r2SCAN run on AgCu [P4/nmm] finished: basal-plane ρλ = 7.508 10⁻¹⁶ Ω m², c-axis resistivity–mean free path product = 9.125 10⁻¹⁶ Ω m²
r2SCAN run on NbWAl [I4mm], using the VWAl cell parameters finished: basal-plane ρλ = 16.42 10⁻¹⁶ Ω m², c-axis resistivity–mean free path product = 11.92 10⁻¹⁶ Ω m²
r2SCAN run on TaW3 [P4/mmm] finished: basal-plane ρλ = 9.852 10⁻¹⁶ Ω m², c-axis resistivity–mean free path product = 10.19 10⁻¹⁶ Ω m²
PBEsol run on CaCuAl [P4/nmm] finished: basal-plane ρλ = 8.705 10⁻¹⁶ Ω m², c-axis resistivity–mean free path product = 35.12 10⁻¹⁶ Ω m², VRH Poisson's ratio = 0.253, polycrystalline P-wave velocity = 5.076 km/s, isotropic aggregate V_S = 2.918 km/s, Debye temperature derived from elastic moduli = 354.2 K
PBEsol run on LaScPtSi2 [I-4m2] finished: basal-plane ρλ = 38.89 10⁻¹⁶ Ω m², c-axis resistivity–mean free path product = 41.96 10⁻¹⁶ Ω m², VRH Poisson's ratio = 0.283, polycrystalline P-wave velocity = 5.126 km/s, isotropic aggregate V_S = 2.820 km/s, Debye temperature derived from elastic moduli = 349.5 K
PBEsol run on ZrTa3Ge2 [I4mm] finished: basal-plane ρλ = 16.46 10⁻¹⁶ Ω m², c-axis resistivity–mean free path product = 35.49 10⁻¹⁶ Ω m², VRH Poisson's ratio = 0.335
PBEsol run on ScAlGe [I4/mmm] finished: basal-plane ρλ = 16.12 10⁻¹⁶ Ω m², c-axis resistivity–mean free path product = 14.82 10⁻¹⁶ Ω m², VRH Poisson's ratio = 0.282, polycrystalline P-wave velocity = 5.918 km/s, isotropic aggregate V_S = 3.259 km/s, Debye temperature derived from elastic moduli = 416.1 K
PBEsol run on Si2Al [P4/mmm] finished: basal-plane ρλ = 5.589 10⁻¹⁶ Ω m², c-axis resistivity–mean free path product = 5.555 10⁻¹⁶ Ω m²
PBEsol run on HfIrCu2 [P4/mmm], using the HfIrRh2 cell parameters finished: basal-plane ρλ = 7.888 10⁻¹⁶ Ω m², c-axis resistivity–mean free path product = 23.80 10⁻¹⁶ Ω m²
PBEsol run on SrPdAl3 [I4mm] finished: basal-plane ρλ = 11.63 10⁻¹⁶ Ω m², c-axis resistivity–mean free path product = 14.10 10⁻¹⁶ Ω m², VRH Poisson's ratio = 0.285, polycrystalline P-wave velocity = 5.271 km/s, isotropic aggregate V_S = 2.890 km/s, Debye temperature derived from elastic moduli = 350.5 K
PBEsol run on CaNiSn3 [I4mm] finished: basal-plane ρλ = 19.04 10⁻¹⁶ Ω m², c-axis resistivity–mean free path product = 22.04 10⁻¹⁶ Ω m², VRH Poisson's ratio = 0.389, polycrystalline P-wave velocity = 3.713 km/s, isotropic aggregate V_S = 1.584 km/s, Debye temperature derived from elastic moduli = 186.7 K
r2SCAN run on PtSiP2 [P-4m2], using the NiSiP2 cell parameters finished: basal-plane ρλ = 16.43 10⁻¹⁶ Ω m², c-axis resistivity–mean free path product = 24.34 10⁻¹⁶ Ω m²
r2SCAN run on SrAuAg [P-6m2] finished: basal-plane ρλ = 15.53 10⁻¹⁶ Ω m², c-axis resistivity–mean free path product = 26.39 10⁻¹⁶ Ω m²
WC run on Pt, uniaxial strain ε = +3% along [001] finished: basal-plane ρλ = 3.514 10⁻¹⁶ Ω m², c-axis resistivity–mean free path product = 3.640 10⁻¹⁶ Ω m², E_strain = 5.820 meV/atom, applied uniaxial stress (σ > 0 for tension) = 4.080 GPa
r2SCAN run on tetragonal Pt2Si, uniaxial strain ε = -1% along [001] finished: basal-plane ρλ = 17.00 10⁻¹⁶ Ω m², c-axis resistivity–mean free path product = 6.091 10⁻¹⁶ Ω m², E_strain = 1.021 meV/atom, applied uniaxial stress (σ > 0 for tension) = -1.983 GPa
r2SCAN run on NbRuCu2 [P4/mmm], using the NbRuIr2 cell parameters finished: basal-plane ρλ = 9.072 10⁻¹⁶ Ω m², c-axis resistivity–mean free path product = 20.38 10⁻¹⁶ Ω m²